* SiHCl2 adsorbed on Ru/Si-terminated CsCl-type RuSi(110) precovered with 6.2 CO per nm², lateral cell area: 0.97 nm²: r²SCAN+rVV10//rev-vdW-DF2 (remark: the same calculation in rev-vdW-DF2 missed its lab check on clean surfaces) formation energy (against HCl(g), SiH4(g) and H2(g)) -3.11 eV, change in adsorption energy from the clean surface (positive if weaker) 0.17 eV
* adsorbed SiHI2 on Si-terminated CoSi2(111) carrying 5.4 pre-adsorbed Co per nm², lateral cell area: 1.12 nm²: RPBE//rev-vdW-DF2 (remark: the same calculation in rev-vdW-DF2 missed its lab check on clean surfaces) formation energy (against HI(g), SiH4(g) and H2(g)) -3.35 eV
* amorphous indium gallium oxide (1:5 In:Ga) with one O replaced by N, in place of an O atom that had three Ga neighbors at 1.84, 1.91 and 1.95 Å, Fermi level at the bottom of the conduction band, with 1/2 N2 and 1/2 O2 as references: r²SCAN (remark: a learned potential made the glass; not checked against measurements, and a related check on crystals missed; one site in one model) formation energy (charge +1) 5.77 eV, formation energy (charge -1) 3.39 eV
* CH3CH2CH2C* on Al/Ru-terminated RuAl(110): RPBE//rev-vdW-DF2 (remark: the same calculation in rev-vdW-DF2 missed its lab check) formation energy (against CH4(g) and H2(g)) 3.30 eV
* interstitial O near the a-HfO2/a-In2O3 interface, 2.9 Å into the amorphous In2O3 from interface 2, bonded to 1 Hf + 2 In at charge +1, bonded to 4 In at charge -2, Fermi level at the VBM of amorphous In2O3, against O2 molecules: HSE (remark: one site in one model; the defect moves or rebonds away from this site; not checked against measurements) formation energy (charge 0) 0.61 eV
* amorphous gallium zinc oxide (1:1 Ga:Zn) with one O replaced by Cl, mean over sites, Fermi level at the conduction band minimum, against ½Cl2 and ½O2: DD-PBE0 (remark: a learned potential made the glass; not checked against measurements; some of its traps are shallow in r2SCAN, and may ionise in a larger cell) formation energy (charge -1) 2.07 eV
* atomic H adsorbed on Al-terminated Al3Ta(110) precovered with 10.0 C per nm², 1.4 nm² cell: rev-vdW-DF2 (remark: this method missed its lab check on clean surfaces; the surface itself rearranges; the layer rearranges into a lower form than its reference; may include a further rebuilding of the surface) formation energy (against H2(g)) -0.41 eV, change in adsorption energy from the clean surface (positive if weaker) -0.47 eV
* CH2C adsorbed on Al-terminated D023-ZrAl3(110): optB88-vdW//rev-vdW-DF2 (remark: the same calculation in rev-vdW-DF2 missed its lab check) formation energy (against CH4(g) and H2(g)) 2.17 eV
* cyclo-CCCH2CH2CCHCH2CH2 adsorbed on Ir(100): rev-vdW-DF2 (remark: this method missed its lab check) formation energy (against CH4(g) and H2(g)) 5.79 eV
* interstitial C near the interface of SiO2 on the polar faces of 4H-SiC (model 3), 1.5 Å into the 4H-SiC from interface 1, the Si face, (0001), of 4H-SiC against SiO2, bonded to 2 C + 1 Si at charge +2, bonded to 1 C + 3 Si at charge -2, Fermi level at the VBM of 4H-SiC, against graphite: r²SCAN (remark: one site in one model; its depth differs with its charge; not checked against measurements) formation energy (charge -1) 6.45 eV, formation energy (charge -2) 9.11 eV
* Ga substituting for Si near the SiO2/GaN interfaces on both polar faces, 2.5 Å into the amorphous SiO2 from interface 1, the Ga face, (0001), of GaN against SiO2, at a site bonded to 4 O, Fermi level at the VBM of GaN, against α-Ga and Si: HISS (remark: one site in one model; a hybrid's energy for a metal is a doubtful reference; not checked against measurements) formation energy (charge -1) 7.21 eV
* single Cl-for-O substitution in an amorphous oxide with cation composition In:Ga:Zn = 5:1:6, where the host O had bonds of 1.82 Å to Ga and 2.13 and 2.19 Å to In, Fermi level at the bottom of the conduction band, with respect to 1/2 Cl2 and 1/2 O2: DD-PBE0 (remark: a learned potential made the glass; not checked against measurements; one site in one model; the ion has left its site, so it's more like an interstitial near a neutral vacancy; includes a lasting rearrangement of the glass) formation energy (charge -1) 3.53 eV
* interstitial hydrogen near the interface between HfSiO4 and Si(001), 0.2 Å into the amorphous HfSiO4 from interface 1, the upper (001) face of Si against HfSiO4, bonded to 1 Si at charge +1, bonded to 1 Si at charge -1, Fermi level at the VBM of Si, against H2 molecules: HISS (remark: one site in one model; its depth differs with its charge; not checked against measurements) formation energy (charge -1) 1.82 eV
* OH on I/Mo(321) at an I precoverage of 5.4 atoms/nm², lateral cell area: 1.11 nm²: rev-vdW-DF2 (remark: this method missed its lab check on clean surfaces) formation energy (against H2O(g) and H2(g)) -1.11 eV, change in adsorption energy from the clean surface (positive if weaker) 0.70 eV
* one F atom replacing one O atom in a-InGaZnO4 cooled at a rate of 3 K ps⁻¹, in place of an O atom that had three Ga neighbors at 1.89, 1.89 and 1.92 Å, Fermi level at the bottom of the conduction band, with 1/2 F2 and 1/2 O2 as references: DD-PBE0 (remark: a learned potential made the glass; not checked against measurements; one site in one model; includes a lasting rearrangement of the glass) formation energy (charge +1) -0.93 eV
* missing O atom near the interface of an Al2SiO5 film on GaN(0001), 3.0 Å into the amorphous Al2SiO5 from interface 1, the Ga face, (0001), of GaN against Al2SiO5, at a site bonded to 1 Al + 1 Si, Fermi level at the VBM of GaN, against O2 molecules: r²SCAN (remark: one site in one model; not checked against measurements) formation energy (charge +1) 4.75 eV, formation energy (charge 0) 5.79 eV
* SiH2Cl adsorbed on Si-terminated C54-TiSi2(111) precovered with 5.9 I per nm², 1.36 nm² cell: optB88-vdW//rev-vdW-DF2 (remark: the same calculation in rev-vdW-DF2 missed its lab check on clean surfaces; the layer has a lower arrangement that the search missed) formation energy (against SiH4(g), HCl(g) and H2(g)) -0.89 eV, change in adsorption energy from the clean surface (positive if weaker) 0.46 eV
* a Ge vacancy near the interface of pseudomorphic Si0.5Ge0.5 on Si(001), 2.1 Å into the Si0.5Ge0.5 from interface 1, at a site bonded to 4 Si, Fermi level at the VBM of Si0.5Ge0.5, against Ge: HSE (remark: one site in one model; a nearby site is lower; a lower state of another sort isn't counted; not converged with the cell's size; not checked against measurements) formation energy (charge -2) 4.34 eV
* Ru(Me-amd) adsorbed on Ru(10-15) precovered with 13.3 O per nm², 1.35 nm² cell, Me-amd: N,N'-dimethylacetamidinate: r²SCAN+rVV10//rev-vdW-DF2 (remark: the same calculation in rev-vdW-DF2 missed its lab check on clean surfaces; the layer rearranges into a higher form than its reference, and a lower one may exist; the search may have missed a lower arrangement of the layer) formation energy (against Ru(s), CH4(g), NH3(g) and H2(g)) 4.68 eV
* amorphous indium zinc oxide (5:1 In:Zn) with one O replaced by Cl, in place of an O atom that had three In neighbors at 2.04, 2.07 and 2.11 Å, Fermi level at the bottom of the conduction band, with 1/2 Cl2 and 1/2 O2 as references: HSE (remark: a learned potential made the glass; not checked against measurements; one site in one model; it settled at another place or with other bonds) formation energy (charge +1) 0.25 eV
* CHCHCHCHCO adsorbed on the Pt(111) surface: rev-vdW-DF2 (remark: this method missed its lab check) formation energy (against CH4(g), H2O(g) and H2(g)) 5.01 eV
* interstitial F in amorphous In-Ga-Zn oxide (In:Ga:Zn = 1:1:2), at a site where it rests at charge -1 as a fluoride ion, with F bonded to Zn at 2.01 Å, In at 2.15 Å, Fermi level at the conduction band minimum, against ½F2: DD-PBE0 (remark: a learned potential made the glass; not checked against measurements; one site in one model; includes a lasting rearrangement of the glass) formation energy (charge -1) -4.02 eV
* Al(CH3)F(ads) on Ni2Al3(10-11) with Al termination: rev-vdW-DF2 (remark: this method missed its lab check) formation energy (against Al(s), CH4(g), HF(g) and H2(g)) -1.86 eV
* SiCl on the Si-terminated tetragonal WSi2(112) surface at an initial O coverage of 14.5 atoms/nm², lateral cell area: 1.24 nm²: optB88-vdW//rev-vdW-DF2 (remark: the same calculation in rev-vdW-DF2 missed its lab check on clean surfaces; the surface itself rearranges; the layer rearranges into a higher form than its reference, and a lower one may exist; the layer has a lower arrangement that the search missed; may include a further rebuilding of the surface) formation energy (against SiH4(g), HCl(g) and H2(g)) -0.14 eV, change in adsorption energy from the clean surface (positive if weaker) 0.93 eV